DFT results

Crystal, Symmetry, Case, Method, Calculated energy gap [eV]
Na6MnCl8, Fm-3m, -, HSE, 5.20
BaSr2Ti3O9, P-3m1, -, GGA-PBEsol, 1.75
rhombohedral BiSbTe3, R3m, "two-dimensional crystal, 2 ML", optB86b-vdW, 0.45
SnGeSi2O8, Imm2, -, r²SCAN, 3.48
monoclinic ordered Sc0.5Ga0.5N, C2/m, -, r²SCAN, 1.88
orthorhombic CrNiTe2 (chromium nickel telluride), Imm2, "(0 1 0) slab, 11.4 Å thick", GGA-PBEsol, 0.00
NbW3S8, Cm, -, rev-vdW-DF2, 0.00
CaBe2As2, P-3m1, "(11-20) surface, 7.7 Å film", HSE06@PBE, 2.10